Computed values

Task: estimate the B3LYP-D4/C-PCM result for the aqueous cleavage of the Al-O bond of [C2H8AlO8]⁺ (SMILES O=C1[O][Al+:1](<-[OH2])(<-[OH2])(<-[OH2])(<-[OH2:2])[O]C1=O, between its mapped atoms) by water (water ligand exchange in neat water with 3 additional explicit waters) (remark: this method missed its lab check; ωB97M-V's barriers on metals are below measured ones).
Answer: Gibbs energy rise at 25 °C (between the two points that set ωB97M-V's barrier) 32.5 kJ/mol

Task: estimate the B3LYP-D4/C-PCM result for the breaking of the B-F bond on acid hydrolysis of the [B(OH)2F-F]⁻ anion by H3O⁺ in water (explicit solvation by 3 extra waters, 1 molar etchant, dissociative channel) (remark: this method missed its lab check).
Answer: Gibbs energy rise at 25 °C (between the two points that set ωB97M-V's barrier) 42.4 kJ/mol

Task: estimate the B3LYP-D4/C-PCM result for the splitting of the silicon–hydrogen bond of SiH2(SiH3)–H (a cluster mimicking silicon) by HF dissolved in water (extra explicit H2O: 3, etchant: 1 mol/L, pathway: direct, no adduct) (remark: this method missed its lab check).
Answer: Gibbs energy rise at 25 °C (between the two points that set ωB97M-V's barrier) 104.5 kJ/mol

Q: What does B3LYP-D4/C-PCM give for the breaking of the Si-O bond in a cluster model of SiO2, SiF3-OSi(OH)F2, on reaction with HF in the aqueous phase (extra explicit waters: 3, etchant: 1 M, mechanism: associative) (remark: this method missed its lab check)?
A: The Gibbs energy rise at 25 °C (between the two points that set ωB97M-V's barrier) is 12.5 kJ/mol.

Q: What does B3LYP-D4/C-PCM give for the aqueous cleavage of the Ge-Si bond of GeH2(SiH3)-SiH3 (a cluster model of SiGe) by water (helped by ethylenediamine) (3 further explicit waters, etchant at 1 mol/L, direct path with no adduct) (remark: this method missed its lab check; rough, as its top isn't a saddle; ωB97M-V's barriers for Ge and SiGe are far above those from measured etch rates)?
A: The Gibbs energy rise at 25 °C (between the two points that set ωB97M-V's barrier) is 151.6 kJ/mol.

Q: What does B3LYP-D4/C-PCM give for the aqueous cleavage of the Hf-O bond of Hf(OH)3-OHf(OH)3 (a cluster model of HfO2) by F⁻ (3 further explicit waters, etchant at 1 mol/L, a path on which the metal first binds the new group) (remark: this method missed its lab check; the metal has fewer neighbors than in many solids, so may react far more easily than its film; the metal may hold too few waters; ωB97M-V's barriers on metals are below measured ones; forms with a further bridge, which can be much lower, were left out)?
A: The Gibbs energy rise at 25 °C (between the two points that set ωB97M-V's barrier) is 43.2 kJ/mol.

Task: estimate the B3LYP-D4/C-PCM result for Si nitride Si-N scission by HF (Si(OH)F2-NHSiH3 cluster, aqueous phase) (extra explicit waters: 3, etchant: 1 M, mechanism: associative) (remark: this method missed its lab check; ωB97M-V's Si-N barriers are far below those from measured etch rates).
Answer: Gibbs energy rise at 25 °C (between the two points that set ωB97M-V's barrier) 37.1 kJ/mol

Q: What does B3LYP-D4/C-PCM give for the oxidative attack of H2O2 on the Ga–As bond of the GaCl2(H2O)–AsH2 cluster model of GaAs in water (3 additional explicit water molecules, 1 M etchant, stepwise oxidation) (remark: this method missed its lab check; B3LYP-D4 and ωB97M-V disagree, so the saddle may be misplaced; the metal has fewer neighbors than in many solids, so may react far more easily than its film; the metal may hold too few waters; ωB97M-V's barriers on metals are below measured ones)?
A: The Gibbs energy rise at 25 °C (between the two points that set ωB97M-V's barrier) is 65.3 kJ/mol.

Task: estimate the B3LYP-D4/C-PCM result for the Si-N cleavage reaction in silicon nitride wet etching by aqueous H2PO4⁻ (model cluster Si(NH2)3-NH2) (extra explicit waters: 3, etchant: 1 M, mechanism: associative) (remark: this method missed its lab check; ωB97M-V's Si-N barriers are far below those from measured etch rates).
Answer: Gibbs energy rise at 25 °C (between the two points that set ωB97M-V's barrier) 33.2 kJ/mol

Q: What does B3LYP-D4/C-PCM give for the aqueous cleavage of the Si-O bond of SiH(SiH3)2-OH (a cluster model of silicon) by F⁻ (extra explicit waters: 3, etchant: 1 M, mechanism: associative) (remark: this method missed its lab check)?
A: The Gibbs energy rise at 25 °C (between the two points that set ωB97M-V's barrier) is 88.4 kJ/mol.

Task: estimate the B3LYP-D4/C-PCM result for the aqueous cleavage of the Si-C bond of Si(OH)3-CH2SiH3 (a cluster model of SiC or SiCO) by F⁻ (2 further explicit waters, etchant at 1 mol/L, associative path) (remark: this method missed its lab check).
Answer: Gibbs energy rise at 25 °C (between the two points that set ωB97M-V's barrier) 144.8 kJ/mol

Q: What does B3LYP-D4/C-PCM give for the breaking of the Si-Ge bond in a cluster model of SiGe, SiF3-GeH3, on reaction with HF in the aqueous phase (extra explicit waters: 3, etchant: 1 M, mechanism: associative) (remark: this method missed its lab check; a lower path may exist; ωB97M-V's barriers for Ge and SiGe are far above those from measured etch rates)?
A: The Gibbs energy rise at 25 °C (between the two points that set ωB97M-V's barrier) is 113.6 kJ/mol.